DFT results

At the r2SCAN level, TiTaVIr in F-43m shows a magnetisation μ0M of 0.18 T and a spin polarization ratio at the Fermi level of -83 %. At the r2SCAN+rVV10 level, CsPuHCl₆ in P1, No. 1 shows a magnetisation μ0M of 0.17 T. According to r2SCAN, Ca8CdTl2 in C2/m has a magnetisation μ0M of 0.006 T and a spin polarization ratio at the Fermi level of 24 %. At the r2SCAN level, CaLa₃Zn₂ in P4/mmm, No. 123 shows a magnetisation μ0M of 0.016 T and a spin polarization ratio at the Fermi level of -8 %. At the r2SCAN level, K₂NbSi₆O₁₅ in P1̄, No. 2 shows a magnetisation μ0M of 0.035 T. According to r2SCAN+U, Fr₂KNiF₆ in I4/mmm, No. 139 has a magnetisation μ0M of 0.063 T. At the r2SCAN+U level, Cs₂Cu₃CoF₁₂ in C2/m, No. 12 shows a magnetisation μ0M of 0.086 T and a spin polarization ratio at the Fermi level of 100 %. According to r2SCAN, V₃MnRu₂ in P4/mmm, No. 123 has a magnetisation μ0M of 0.14 T and a spin polarization ratio at the Fermi level of 48 %.